Calculated properties

compound & space group & system & functional & remark & result \\
\hline
InP(100)-(2×2), ending in P dimers with one H each & - & etch step *In + *PH2 + HF(g) → *In-F + PH3(g) (HF turning PH2 into PH3; once the site has reacted with 1 HF), surface area of 1.39 nm² per cell & HSE06-D3(BJ)//r2SCAN+rVV10 & not checked against measurements; its electronic state is in doubt & reaction energy ΔE = E(separated products) − E(separated reactants) 2.54 eV \\
monoclinic InGaZnO$_4$ & P2/m, No. 10 & vacancy–hydrogen complex (v$_\text{In}$–H$_\text{i}$), Ga and Zn ordered in rows, charge -1, spin 1/2, on the In site with 6 O at a mean 2.19 Å, about Cs symmetry, nucleus: In with 6 O at 2.12 to 2.27 Å, 3.99 Å from the atom with the most spin, mean of 2 alike & DD-PBE0 on HSE06 geometries & - & C$_Q$(¹¹⁵In) -129 MHz; Voronoi spin population of the atom 0.000 electrons \\
the gas-phase reaction GaCl3(NH2Me) → GaCl3 + MeNH2 & - & - & PBE0-D3(BJ) & this method missed its lab check & enthalpy of bond dissociation at 298 K 145.8 kJ/mol; ΔS(298 K, 1 bar) for the reaction 153 J/(mol K) \\
reaction Hf(N(CH3)2)(NH)* → Hf(N(CH3)2)N* + H* on Hf/N-terminated HfN(100) & - & - & rev-vdW-DF2 & the program warned about an electronic state; the barrier may be too low, as DFT didn't follow the whole path & TS N···H distance (bond cleavage) 1.50 Å; ν‡ (magnitude of the imaginary frequency, fixed slab) 1268 cm⁻¹; net atomic Bader charges summed over the adsorbate in the transition state -0.80 e; zero-point energy correction to the forward activation energy -0.13 eV \\
Cl + Zn(C$_2$H$_5$)$_2$ → HCl + Zn(C$_2$H$_4$)(C$_2$H$_5$) (abstraction, gas phase) & - & - & PBE0-D3(BJ)//ωB97X-D3(BJ) & - & Δ$_r$H(298 K) -48.0 kJ/mol \\
amorphous In-Ga-Zn oxide (In:Ga:Zn = 1:3:2) & - & Ga atom (neighbours O at 1.84, 1.84 and 1.90 Å; H at 1.58 Å; nearest metal In at 3.00 Å; 1.58 Å from the defect) at an O vacancy holding one H (charge -1; as H on metal; the missing O was bonded to 2 In and 1 Ga; nearest metals In at 1.4 Å, In at 1.8 Å, Ga at 2.3 Å, Zn at 3.4 Å and Zn at 3.4 Å) & HSE06 on r2SCAN geometries & such values missed their lab check; a learned potential made the glass; metals trap two of the electrons, and in HSE06 such forms are almost never as stable as charge +1 & ⁷¹Ga quadrupole coupling constant (C_Q) -16.4 MHz; quadrupolar asymmetry parameter η$_Q$ 0.85 \\
amorphous InGaZnO_x (In/Ga/Zn molar ratio 4/2/3) & - & In atom (bonded to 6 O; 3.71 Å from the defect) at an O vacancy holding two H (charge +2; as one H on metal and a hydroxyl; the missing O was bonded to 4 In; nearest metals In at 2.1 Å, In at 2.3 Å, In at 2.6 Å, In at 2.6 Å and In at 3.3 Å) & r²SCAN & not checked against measurements; a learned potential made the glass; without the cell's charged background, about 0.2 eV higher per unit of positive charge; with the core hole its sign may differ & In 1s binding energy shift in the initial-state approximation, relative to the In mean in the pristine film 0.19 eV; change in the atom's initial-state In 1s binding energy on introducing the defect 0.12 eV \\
the gas-phase dissociative ionization e⁻ + SiF3(OtBu) → SiF2(OtBu)⁺ + F + 2 e⁻ & - & - & r2SCAN-D4//ωB97X-D3(BJ) & not checked against measurements & 0 K thermochemical limit for the reaction 14.41 eV \\
gas-phase reaction Zr(NMe2)3(acac) → Zr(NMe2)3 + acac & - & acac: acetylacetonato & CCSD(T)//PBE0-D3(BJ) & not checked against measurements & enthalpy of bond dissociation at 298 K 508.2 kJ/mol \\
Si0.5Ge0.5(100)-(2×1), with one H on each dimer atom & - & band of the Si-H stretch of SiH bonded to three Ge (mixed with the Si-H stretch of SiH bonded to two Ge and Si; one mode per cell), 1.2 nm² cell & r2SCAN+rVV10 & one random arrangement of the alloy & average bond length for the stretching mode 1.492 Å; longitudinal interatomic force constant (Cartesian IFC) of the bond 16.3 eV/Å²; contrib. of named motion to band 60 % \\
gaseous BHMe2 & - & name: dimethylborane & ωB97M-V//ωB97X-D3(BJ) & - & H(1s) character of the hole left by vertical ionisation 43 %; C(2p) character of the hole left by vertical ionisation 31 %; B(2p) character of the hole left by vertical ionisation 22 %; rms radius of the hole orbital for vertical ionization 1.7 Å \\
alpha-quartz GeO$_2$ & - & boron in an interstitial position, dopant-favourable growth limit, μ_B − μ_B(elemental) = -2.39 eV & r2SCAN with HSE06 band edges & a lower state may be missing; not checked against measurements & formation energy (charge +2, Fermi level at VBM) -3.39 eV; formation energy (charge -1, Fermi level at VBM) 8.33 eV \\
pristine Ru(0001) & - & reaction benzaldehyde → C7H5O* + H* (by C-H scission), 1.01 nm² supercell, gas pressure 10 Pa & transition-state theory on optB88-vdW//r2SCAN+rVV10 & r2SCAN+rVV10 missed its lab check on sticking probabilities & activation energy for reaction out of the adsorbed state from the Arrhenius equation at 250 °C 0.44 eV; log10(k/s⁻¹) from the adsorbed state at 250 °C 8.8; log10 of the back-reaction rate constant in s⁻¹ at 250 °C 8.1; log10 of the reaction probability at 250 °C 0.0 \\
α-quartz SiO2 & P3221 & B on Si's site next to B on Si's site, charge -1, spin 1/2, about C1 symmetry, nucleus: O with 1 B at 1.44 Å and 1 Si at 1.60 Å, 2.39 Å from the atom with the most spin & HSE06 & - & isotropic ¹⁷O hyperfine constant A$_{iso}$ -15.2 MHz; anisotropic part b of the ¹⁷O hyperfine interaction (A∥ = a$_{iso}$ + 2b) -6.03 MHz; ¹⁷O quadrupole coupling constant -6.50 MHz; electric field gradient asymmetry parameter 0.20; Voronoi spin population of the atom 0.032 electrons; N$_s$↑ − N$_s$↓ in the atom's PAW sphere 0.002 electrons \\
pristine hexagonal La$_2$O$_3$(0001) & - & C atom (in CH3O; bonded to 3 H and O, and to La of the surface) of reacted MeOH (split into CH3O (on La) and H (on La and O)), adsorption density 0.83 nm⁻² & HSE06 ΔSCF on r2SCAN+rVV10 geometries & its lab check passed, but had no case like this; other products may be lower; a little less sure, as it converged slowly & BE(C 1s) relative to E$_{vac}$ of the surface prior to adsorption (single-line experimental calibration) 290.82 eV \\
Si$_{40}$C$_{44}$H$_{60}$ model of a-SiC:H at 42 at% H & - & one Ne atom, passing through the bottleneck of one cell (ring of 9 Si and 9 C), centred 1.67 Å from the nearest atom of the undeformed glass, tightest contact Ne to H at 2.05 Å & transition-state theory on r2SCAN+rVV10 & not checked against measurements; the glass is a bond-switching model; uncertain by an order of magnitude or more; a real film may be far more permeable & log₁₀[P/(mol m⁻¹ s⁻¹ Pa⁻¹)] (that cell, dilute gas, 25 °C) -29.4; log₁₀[P/(mol m⁻¹ s⁻¹ Pa⁻¹)] (that cell, dilute gas, 200 °C) -23.7; log₁₀[P/(mol m⁻¹ s⁻¹ Pa⁻¹)] (that cell, dilute gas, 400 °C) -20.7 \\